With r²SCAN with spin–orbit coupling, we obtain for C7H5F2NO (P2_1, No. 4) a valence spin splitting of 0.00 meV and a conduction spin splitting of 0.00 meV.
Calculations on KSiSe3 (P-1, No. 2) with r²SCAN with spin–orbit coupling yield a valence spin splitting of 0.00 meV, a valence spin splitting coefficient α of 0.00 eV Å, a conduction spin splitting of 0.00 meV and a conduction spin splitting coefficient α of 0.00 eV Å.
With r²SCAN with spin–orbit coupling, we obtain for K2GeSeS2 (C2/m, No. 12) a valence spin splitting of 0.00 meV, a valence spin splitting coefficient α of 0.00 eV Å, a conduction spin splitting of 0.00 meV and a conduction spin splitting coefficient α of 0.00 eV Å.
With r²SCAN with spin–orbit coupling, we obtain for C12H8N4S4Zn (C2/c, No. 15) a valence spin splitting of 0.00 meV, a valence spin splitting coefficient α of 0.00 eV Å, a conduction spin splitting of 0.00 meV and a conduction spin splitting coefficient α of 0.00 eV Å.
Calculations on C20H36N4O10 (P-1, No. 2) with r²SCAN with spin–orbit coupling yield a valence spin splitting of 0.00 meV, a valence spin splitting coefficient α of 0.00 eV Å, a conduction spin splitting of 0.00 meV and a conduction spin splitting coefficient α of 0.00 eV Å.
Calculations on Cs3HClF (P2_1/m, No. 11) with r²SCAN with spin–orbit coupling yield a valence spin splitting of 0.00 meV, a valence spin splitting coefficient α of 0.00 eV Å, a conduction spin splitting of 0.00 meV and a conduction spin splitting coefficient α of 0.00 eV Å.
With r²SCAN with spin–orbit coupling, we obtain for Fr2TlSbBr6 (Fm-3m, No. 225) a valence spin splitting of 0.00 meV, a valence spin splitting coefficient α of 0.00 eV Å, a conduction split off energy of 0.83 eV, a conduction spin splitting of 0.00 meV and a conduction spin splitting coefficient α of 0.00 eV Å.
With r²SCAN with spin–orbit coupling, we obtain for NH4C2HO4 (P2_1/c, No. 14) a valence spin splitting of 0.00 meV, a valence spin splitting coefficient α of 0.00 eV Å, a conduction spin splitting of 0.00 meV and a conduction spin splitting coefficient α of 0.00 eV Å.
With r²SCAN with spin–orbit coupling, we obtain for distrontium stannate (Pbam, No. 55) a valence spin splitting of 0.00 meV, a valence spin splitting coefficient α of 0.00 eV Å, a conduction spin splitting of 0.00 meV and a conduction spin splitting coefficient α of 0.00 eV Å.
With r²SCAN with spin–orbit coupling, we obtain for CsAlP2Se2S5 (C2, No. 5) a valence spin splitting of 50 meV, a conduction spin splitting of 0.00 meV and a conduction spin splitting coefficient α of 0.05 eV Å.
With r²SCAN with spin–orbit coupling, we obtain for C17H14FIO2S (P-1, No. 2) a valence spin splitting of 0.00 meV, a valence spin splitting coefficient α of 0.00 eV Å, a conduction spin splitting of 0.00 meV and a conduction spin splitting coefficient α of 0.00 eV Å.
Calculations on KBr·H2O (Pmma, No. 51) with r²SCAN with spin–orbit coupling yield a valence spin splitting of 0.00 meV, a valence spin splitting coefficient α of 0.00 eV Å, a conduction spin splitting of 0.00 meV and a conduction spin splitting coefficient α of 0.00 eV Å.